Simulation summary

* Cd7HgS7Se (R3m, #160), neutral Cu in an interstitial position, 48-atom cell, from the pure elements: r2SCAN+SOC (remark: doubtful: it includes the strain energy of another functional's geometry) formation enthalpy 1.62 eV
* Cu5Rh3 (R-3m, #166), neutral Rh on the Cu site (site 3 of 3), 32-atom cell, Cu-rich: HSE06 (remark: doubtful: it includes the strain energy of another functional's geometry) formation enthalpy 0.36 eV
* Cd2MgTe3 (P3m1, #156), neutral Mg-site vacancy (site 1 of 2), 36-atom cell, from the pure elements: r2SCAN+SOC (remark: doubtful: it includes the strain energy of another functional's geometry) formation enthalpy 3.96 eV
* AlMgY2 (P4/mmm, #123), neutral Al-site vacancy, 32-atom cell, from the pure elements: r2SCAN+D3(BJ)+SOC formation enthalpy 2.49 eV